DFT results

r2SCAN on r2SCAN+rVV10 geometries predicts that an F atom (in F5Mo; bonded to Mo; F-Mo 1.85 Å) of reacted MoF6 (split into F5Mo (on Hf and O) and F (on Hf)) on fluorinated (001) surface of monoclinic HfO2 with a bridging F coverage of 7.6 nm⁻² (surface concentration Γ = 0.95 nm⁻²) (remark: one of several forms of this termination; the surface is metastable, as it has a lower form; other products may be lower) has a Bader charge of F (ground state) of -0.54 e. r2SCAN+rVV10 predicts that the band of the antisymmetric deformation of CH3 bonded to C (mixed with the scissor of CH2 bonded to C and N; 13 modes per cell) at the reacting site after the step O-H* + Hf(NEt2)4 → O-Hf(NEt2)3* + HNEt2 on SiO2(101) (α-cristobalite, 4.9 single silanols/nm²) (cell area 1.6 nm²) (remark: such values missed their lab check in r2SCAN+rVV10; the product may have lower forms) has a harmonic wavenumber (intensity-weighted mean) of 1481 cm-1 and a harmonic wavenumber with D in place of H of 1068 cm-1.